First-principles data

1. CaRhAsO6 (P-31c, No. 163): DFT (r2SCAN) E_form -1.6 eV per atom
2. AuRu(SO4)2 (P-1): DFT (r2SCAN) average QTAIM charge of Au 0.61 e, average QTAIM charge of Ru 1.74 e, average QTAIM charge of S 4.06 e, average QTAIM charge of O -1.31 e
3. PtAt2Br2 (Cmmm, No. 65): r²SCAN+rVV10 shifted to the HSE06 gap index of refraction for a-polarized light (589 nm) 2.61, refractive index n along [010] at λ = 589 nm 4.62, refractive index at 589 nm for light polarized along c 5.33
4. scandium chromium carbide (Sc2Cr2C3) (C2/m, No. 12): DFT (r2SCAN) worst-axis ρ_0λ 59.0 ×10⁻¹⁶ Ω m²
5. sodium strontium uranium sulfide (Na3Sr2US6) (C2/m, No. 12): r²SCAN+rVV10 formation energy relative to the convex hull 0.0 meV per atom, atomization energy per atom 4.53 eV per atom, ρ_calc 3.85 g cm⁻³, E_form (SOC) -1.892 eV per atom
6. Pt9GaAl2 intermetallic (P4/mmm, No. 123): DFT (r2SCAN) average QTAIM charge of Pt -0.59 e, average QTAIM charge of Ga 0.97 e, average QTAIM charge of Al 2.18 e
7. La4MgMo2O12 (P-1): r²SCAN+U nearest-neighbour bond length d(Mo–O) 1.87 Å, nearest-neighbour bond length d(Mg–O) 2.08 Å, nearest-neighbour bond length d(La–O) 2.36 Å
8. C12H34Gd2N2O26P4 (P-1, No. 2): r²SCAN+rVV10 K_0 32 GPa
9. lanthanum tin germanide (La2Sn5Ge) (I4mm, No. 107): DFT (r2SCAN) K_0 52 GPa
10. C30H18N6 (P-1, No. 2): r²SCAN+rVV10 energy spacing of the two uppermost valence bands 0.12 eV
11. K4(O2)F6 (P-1): DFT (r2SCAN) occupation n_3p per K atom 6.0, DOS-weighted average of E − E_VBM over occupied K 3p states -9.91 eV, occupation n_2p per O atom 3.3, DOS-weighted average of E − E_VBM over occupied O 2p states -8.13 eV, occupation n_2p per F atom 5.7, DOS-weighted average of E − E_VBM over occupied F 2p states -1.05 eV
12. Mg7Ga5Sn intermetallic (Imm2, No. 44): DFT (r2SCAN) plasma energy 5.38 eV, Fermi velocity v_F (rms) 7.57 ×10⁵ m/s, product of electrical resistivity ρ and carrier mean free path λ 13.7 ×10⁻¹⁶ Ω m², minimum unscreened plasma frequency 4.22 eV, largest intraband plasma frequency 6.04 eV, resistivity × MFP along the best axis 11.6 ×10⁻¹⁶ Ω m²
13. Ba2Pt4Zn3Ge (P-4m2): DFT (r2SCAN) barium electric field gradient (V_zz) 3.06 ×10²¹ V/m², asymmetry parameter of the electric field gradient at Ba 0.23, absolute value of eQV_zz/h at the barium nucleus 17.5 MHz, highest ν_NQR(Ba) 8.82 MHz, germanium electric field gradient (V_zz) -3.14 ×10²¹ V/m², asymmetry parameter of the electric field gradient at Ge 0.00
14. RbSnSeS2 (P-1, No. 2): r²SCAN+rVV10 E_form -0.8 eV per atom
15. C7H7BrN2O (P2_1, No. 4): r²SCAN+rVV10 elastic modulus c46 -2.1 GPa
16. yttrium tin sulfide (Y5Sn3S) (P6_3/mcm, No. 193): DFT (r2SCAN) plasma energy 1.60 eV, Fermi velocity v_F (rms) 2.36 ×10⁵ m/s, product of electrical resistivity ρ and carrier mean free path λ 48.4 ×10⁻¹⁶ Ω m², minimum unscreened plasma frequency 1.50 eV, largest intraband plasma frequency 1.79 eV, resistivity × MFP along the best axis 34.1 ×10⁻¹⁶ Ω m²
17. silver gold telluride (Ag4AuTe5) (I4/m, No. 87): r²SCAN+rVV10 optical absorption per unit volume of a small spherical particle in water between 400 and 700 nm 30 μm²/μm³, optical absorption per unit volume of a small spherical particle in water between 700 and 1350 nm 2.5 μm²/μm³
18. YAg(SO4)2 (R-3, No. 148): DFT (r2SCAN) electronic band gap at the r2SCAN level without SOC 4.29 eV
19. sodium lithium chromium bromide (Na2LiCrBr6) (R3, No. 146): hybrid DFT (HSE06) calculated E_g^dir 3.39 eV
20. Ni7Rh3 intermetallic (C2/m, No. 12): DFT (r2SCAN) E_form 0.0 eV per atom
21. YGeSbO5 (Pbca, No. 61): DFT (r2SCAN) average QTAIM charge of Y 2.30 e, average QTAIM charge of Ge 2.46 e, average QTAIM charge of Sb 1.99 e, average QTAIM charge of O -1.35 e
22. potassium nickel protactinium oxide (KNiPaO4) (Imma, No. 74): r²SCAN+U occupation n_3p per K atom 5.9, DOS-weighted average of E − E_VBM over occupied K 3p states -11.16 eV, occupation n_3d per Ni atom 8.2, DOS-weighted average of E − E_VBM over occupied Ni 3d states -3.03 eV, occupation n_6d per Pa atom 1.6, DOS-weighted average of E − E_VBM over occupied Pa 6d states -3.25 eV
23. Ta5NbRh2 (P-4m2): DFT (r2SCAN) occupation n_5d per Ta atom 4.0, centre of gravity of the occupied Ta 5d states with respect to the Fermi energy -2.43 eV, occupation n_4d per Nb atom 4.3, centre of gravity of the occupied Nb 4d states with respect to the Fermi energy -2.41 eV, occupation n_4d per Rh atom 8.1, centre of gravity of the occupied Rh 4d states with respect to the Fermi energy -3.39 eV
24. La6As2PTe3 (C2/m, No. 12): r²SCAN+rVV10 elastic modulus c46 -10.8 GPa